Computed values

1. interstitial O near the interface of SiO2 on the polar faces of 4H-SiC, 5.0 Å into the amorphous SiO2 from interface 2, the C face, (000-1), of 4H-SiC against SiO2, bonded to 2 Si at charge 0, bonded to 2 Si at charge -2: HISS (remark: one site in one model; includes a wider rearrangement of the stack; the defect moves or rebonds away from this site; not converged with the cell's size; its depth differs with its charge; the same calculation in HSE06 missed its lab check) -1/-2 CTL referenced to the 4H-SiC VBM 2.51 eV